r²SCAN with independent particles and G0W0's gap, at long wavelengths run on MgS2O7 (No. 4), gap: G0W0, wavelength: 589, thickness: 500 finished: long-wavelength refractive index (IPA) = 1.48, long-wavelength birefringence in the independent-particle approximation = 0.007
r²SCAN with independent particles and HSE06's gap, at long wavelengths run on Ca2RhNbO6 (No. 14), gap: HSE06, wavelength: 589, thickness: 500 finished: long-wavelength refractive index (IPA) = 2.50, long-wavelength birefringence in the independent-particle approximation = 0.065
r²SCAN+rVV10 with independent particles and HSE06's gap, at long wavelengths run on La2InSe4Cl (No. 55), gap: HSE06, wavelength: 589, thickness: 500 finished: long-wavelength refractive index (IPA) = 2.87, long-wavelength birefringence in the independent-particle approximation = 0.020
r²SCAN+D4 with independent particles and HSE06's gap, at long wavelengths run on β-P4S5, gap: HSE06, wavelength: 589, thickness: 500 finished: long-wavelength refractive index (IPA) = 2.45, long-wavelength birefringence in the independent-particle approximation = 0.213
r²SCAN+rVV10 with independent particles and HSE06's gap, at long wavelengths run on Cs3MgBr5 (I4/mcm), gap: HSE06, wavelength: 589, thickness: 500 finished: long-wavelength refractive index (IPA) = 1.69, long-wavelength birefringence in the independent-particle approximation = 0.002
r²SCAN with independent particles and HSE06's gap, at long wavelengths run on Li2ZnBO2(BO3) (No. 36), gap: HSE06, wavelength: 589, thickness: 500 finished: long-wavelength refractive index (IPA) = 1.65, long-wavelength birefringence in the independent-particle approximation = 0.067
r²SCAN with independent particles and HSE06's gap, at long wavelengths run on SrEu2Cl6 (No. 164), gap: HSE06, wavelength: 589, thickness: 500 finished: long-wavelength refractive index (IPA) = 1.71, long-wavelength birefringence in the independent-particle approximation = 0.001
r²SCAN with independent particles and HSE06's gap, at long wavelengths run on Cs3NaPd2H4 (Cmcm), gap: HSE06, wavelength: 589, thickness: 500 finished: long-wavelength refractive index (IPA) = 2.30, long-wavelength birefringence in the independent-particle approximation = 0.441
r²SCAN+D4 with independent particles and HSE06's gap, at long wavelengths run on ThTeI2 (No. 12), gap: HSE06, wavelength: 589, thickness: 500 finished: long-wavelength refractive index (IPA) = 2.64, long-wavelength birefringence in the independent-particle approximation = 0.311
r²SCAN+rVV10 with independent particles and HSE06's gap, at long wavelengths run on tetragonal BiOI (No. 129), gap: HSE06, wavelength: 589, thickness: 500 finished: long-wavelength refractive index (IPA) = 2.64, long-wavelength birefringence in the independent-particle approximation = 0.227
r²SCAN with independent particles and HSE06's gap, at long wavelengths run on LiBiF4 (No. 88), gap: HSE06, wavelength: 589, thickness: 500 finished: long-wavelength refractive index (IPA) = 1.69, long-wavelength birefringence in the independent-particle approximation = 0.021
r²SCAN with independent particles and G0W0's gap, at long wavelengths run on BPO4 (P-43n), gap: G0W0, wavelength: 157, thickness: 500 finished: long-wavelength refractive index (IPA) = 1.44, long-wavelength birefringence in the independent-particle approximation = 0.000; vs measured: BPO4 (I-4): size of the birefringence = 0.0052 (at 1014 nm); BPO4 (quartz type, P3121): refractive index = 1.642 (at 589 nm, mean index)